DFT results

MnFeCo3Ni3 [P4mm], +2% uniaxial strain along [110] by GGA-PBEsol -> V/N 10.7 Å³/atom
HfSiC2 [P63mc], +0.5% biaxial strain in the (10-10) plane by PBE+SOC -> V/N 13.4 Å³/atom
ordered Ta0.5Nb0.5N [Pm], +2% uniaxial strain along [100] by r2SCAN meta-GGA -> V/N 11.6 Å³/atom
TiTaW2Co12 [Amm2], +0.75% biaxial strain in the (001) plane by EAM (force field) -> V/N 12.5 Å³/atom
LiInO2 [P41212] by MACE-MPA-0+D3(BJ) (machine-learned potential) -> V/N 13.6 Å³/atom
Ge2Si [Pmn21] by MACE-MPA-0 (machine-learned potential) -> V/N 22.2 Å³/atom
PdNiSi2 [Pmn21] by SevenNet-0 (machine-learned potential) (remark: doubtful: it relaxed to a cell whose proportions differ from the given one's by over 8%) -> V/N 13.5 Å³/atom
RuNbO4 [Cmmm] by PET-OMat-S (machine-learned potential) -> V/N 11.5 Å³/atom